Compound; Symmetry; Case; Theory; Remark; E_surf [J/m^2]
hexagonal Y3GaN2; P6_3/mmc; (10-11) surface; r2SCAN+rVV10; -; 1.4
Zr2IrAl3; P63/mmc; (11-20) surface; r2SCAN; -; 1.9
monoclinic CaZn3O4; Cm; (10-1) surface; r2SCAN; -; 0.9
cubic Mn15Ni16Pd; Fm-3m; (311) surface; r2SCAN; -; 2.3
triclinic Ag8Hg3Sn4NbSe16; P1; (011) surface; r2SCAN+rVV10; -; 0.3
orthorhombic Zr7In3N2; Cmmm; (010) surface; PBEsol; -; 1.2
trigonal CuIr2O6; P321; (01-11) surface; r2SCAN; -; 1.5
rhombohedral Na3Ag3W2O6F6; R-3; (01-15) surface; r2SCAN+rVV10; perhaps lowered by a distortion; 0.7
Hf5Ga2C3; R-3m; (0001) surface; r2SCAN; -; 2.2
orthorhombic Sc2Co3Ge5; Cmc2_1; (021) surface, spin-restricted; r2SCAN; -; 1.5
FeB-type lanthanum monosilicide; -; (211) surface; r2SCAN; -; 0.9
cubic FeSi26C27; F-43m; (311) surface; r2SCAN; -; 3.7
rhombohedral Sc17TiB36; R-3m; (10-14) surface; r2SCAN; -; 3.1
ScCuIn2; I4/mmm; (114) surface; r2SCAN+rVV10; -; 1.3
cubic ordered Mg0.25Zn0.75Te; P-43m; (331) surface; r2SCAN+rVV10; -; 0.5
orthorhombic TiRhAs; Pnma; (101) surface; r2SCAN; -; 1.8
orthorhombic ZrCoGe; Pnma; (101) surface; r2SCAN; -; 1.7
tetragonal CoZn3; I4/mmm; (213) surface; r2SCAN; -; 1.5
perovskite-type YRh3B; Pm-3m; (211) surface; r2SCAN; -; 2.4
RuSe2; Pa-3; (210) surface; r2SCAN+rVV10; -; 1.6
hexagonal Ti6Si2B; P-62m; (10-10) surface; r2SCAN; -; 2.5
monoclinic Cs3P2; C2/c; (110) surface; r2SCAN+rVV10; -; 0.3
cubic Li4Pd3Ga; Im-3m; (211) surface; r2SCAN; -; 0.8
BaSrTi2O6; P4/mmm; (101) surface; r2SCAN+rVV10; -; 1.5